Simulation summary

Cs2H2S4Th (P-1, #2)
functional: r²SCAN+rVV10
nearest-neighbour bond length d(H–S): 1.35 Å
nearest-neighbour bond length d(Th–S): 2.74 Å
nearest-neighbour bond length d(Cs–S): 3.60 Å

RbInHfCl6 (P-31c)
functional: r²SCAN+rVV10
nearest-neighbour bond length d(Hf–Cl): 2.46 Å
nearest-neighbour bond length d(In–Cl): 3.16 Å
nearest-neighbour bond length d(Rb–Cl): 3.28 Å

Cs2F6FeNa (Fm-3m, #225)
functional: r²SCAN+U
nearest-neighbour bond length d(Fe–F): 1.96 Å
nearest-neighbour bond length d(Na–F): 2.40 Å
nearest-neighbour bond length d(Cs–F): 3.09 Å

Al3Co14Pr2 (R-3m, #166)
functional: r2SCAN meta-GGA
Co–Co nearest-neighbor distance: 2.23 Å
nearest-neighbour bond length d(Co–Al): 2.43 Å
nearest-neighbour bond length d(Pr–Co): 3.03 Å

HfInTi6 (Amm2, #38)
functional: r2SCAN meta-GGA
Ti–Ti nearest-neighbor distance: 2.79 Å
nearest-neighbour bond length d(Hf–Ti): 2.92 Å
nearest-neighbour bond length d(Ti–In): 2.95 Å

Eu2F8K (C2/m, #12)
functional: r2SCAN meta-GGA
nearest-neighbour bond length d(Eu–F): 2.24 Å
nearest-neighbour bond length d(K–F): 2.77 Å

Ac3Bi2Te (Immm)
functional: r²SCAN+rVV10
nearest-neighbour bond length d(Ac–Bi): 3.38 Å
nearest-neighbour bond length d(Ac–Te): 3.40 Å

Al2MgPd (Pnma, #62)
functional: r2SCAN meta-GGA
nearest-neighbour bond length d(Pd–Al): 2.53 Å
nearest-neighbour bond length d(Mg–Pd): 2.67 Å

B2Fe5Hf2W (P4/mbm, #127)
functional: r2SCAN meta-GGA
nearest-neighbour bond length d(Fe–B): 2.08 Å
nearest-neighbour bond length d(W–Fe): 2.50 Å
nearest-neighbour bond length d(Hf–B): 2.59 Å

Ca2Pd5Zn12 (R-3m, #166)
functional: r2SCAN meta-GGA
nearest-neighbour bond length d(Pd–Zn): 2.56 Å
Pd–Pd nearest-neighbor distance: 2.69 Å
nearest-neighbour bond length d(Ca–Pd): 2.97 Å

Sc4W2Si3C3 (C2/c)
functional: r2SCAN meta-GGA
nearest-neighbour bond length d(W–C): 2.07 Å
nearest-neighbour bond length d(Sc–C): 2.28 Å
Si–Si nearest-neighbor distance: 2.49 Å

GdLiPtSn (F-43m, #216)
functional: r2SCAN meta-GGA
nearest-neighbour bond length d(Gd–Pt): 2.92 Å
nearest-neighbour bond length d(Li–Gd): 2.92 Å
nearest-neighbour bond length d(Li–Sn): 2.92 Å

Pt5In (C2/m)
functional: r2SCAN meta-GGA
Pt–Pt nearest-neighbor distance: 2.80 Å
nearest-neighbour bond length d(Pt–In): 2.82 Å

Fe8Co2Zn (C2/m)
functional: r2SCAN meta-GGA
nearest-neighbour bond length d(Fe–Co): 2.44 Å
Fe–Fe nearest-neighbor distance: 2.47 Å
nearest-neighbour bond length d(Fe–Zn): 2.51 Å

N2O5S3 (P21/c, #14)
functional: r²SCAN+rVV10
nearest-neighbour bond length d(S–O): 1.41 Å
nearest-neighbour bond length d(N–S): 1.54 Å

KYCoBr6 (C2)
functional: r²SCAN+U+rVV10
nearest-neighbour bond length d(Co–Br): 2.62 Å
nearest-neighbour bond length d(Y–Br): 2.79 Å
nearest-neighbour bond length d(K–Br): 3.22 Å

CuGe4Te5 (I4/mmm, #139)
functional: r²SCAN+rVV10
nearest-neighbour bond length d(Cu–Te): 2.76 Å
nearest-neighbour bond length d(Ge–Te): 2.85 Å

BaS8Ti4 (R-3m, #166)
functional: r2SCAN meta-GGA
nearest-neighbour bond length d(Ti–S): 2.43 Å
nearest-neighbour bond length d(Ba–S): 3.12 Å

BCoMg (P4/nmm, #129)
functional: r2SCAN meta-GGA
nearest-neighbour bond length d(Co–B): 2.01 Å
nearest-neighbour bond length d(Mg–Co): 2.60 Å

AgAsP2Se6 (R-3, #148)
functional: r²SCAN+rVV10
nearest-neighbour bond length d(P–Se): 2.20 Å
nearest-neighbour bond length d(As–Se): 2.72 Å
nearest-neighbour bond length d(Ag–Se): 2.84 Å

Sn2Ti3V3 (R32, #155)
functional: r2SCAN meta-GGA
nearest-neighbour bond length d(Ti–V): 2.57 Å
nearest-neighbour bond length d(Ti–Sn): 2.86 Å

Cr13W3 (Amm2, #38)
functional: r2SCAN meta-GGA
Cr–Cr nearest-neighbor distance: 2.56 Å
nearest-neighbour bond length d(W–Cr): 2.60 Å

FeSnV6 (Pm-3, #200)
functional: r2SCAN meta-GGA
V–V nearest-neighbor distance: 2.25 Å
nearest-neighbour bond length d(V–Fe): 2.66 Å
nearest-neighbour bond length d(V–Sn): 2.72 Å

Rh4Si2Zr (Pnma, #62)
functional: r2SCAN meta-GGA
nearest-neighbour bond length d(Rh–Si): 2.32 Å
nearest-neighbour bond length d(Zr–Rh): 2.66 Å

MnFeB (Pnma)
functional: r2SCAN meta-GGA
nearest-neighbour bond length d(Fe–B): 2.07 Å
nearest-neighbour bond length d(Mn–B): 2.24 Å

Fr4NaBr5 (I4)
functional: r²SCAN+rVV10
nearest-neighbour bond length d(Na–Br): 2.91 Å
nearest-neighbour bond length d(Fr–Br): 3.53 Å

BaGa2Rh (Pmmn, #59)
functional: r2SCAN meta-GGA
nearest-neighbour bond length d(Rh–Ga): 2.54 Å
nearest-neighbour bond length d(Ba–Ga): 3.45 Å

Cs2Se5 (C2/m, #12)
functional: r²SCAN+rVV10
Se–Se nearest-neighbor distance: 2.35 Å
nearest-neighbour bond length d(Cs–Se): 3.65 Å

Na2In2As3 (C2/m)
functional: r²SCAN+rVV10
As–As nearest-neighbor distance: 2.48 Å
nearest-neighbour bond length d(In–As): 2.63 Å
nearest-neighbour bond length d(Na–As): 2.94 Å

Ag3Hf2Pd (P4mm, #99)
functional: r2SCAN meta-GGA
nearest-neighbour bond length d(Hf–Pd): 2.80 Å
nearest-neighbour bond length d(Hf–Ag): 2.81 Å
Ag–Ag nearest-neighbor distance: 2.85 Å

vanadium difluoride (P42/mnm, #136)
functional: r²SCAN+U
nearest-neighbour bond length d(V–F): 2.08 Å

Ge2Pt7Sn (I4/mmm, #139)
functional: r2SCAN meta-GGA
nearest-neighbour bond length d(Pt–Ge): 2.51 Å
nearest-neighbour bond length d(Pt–Sn): 2.84 Å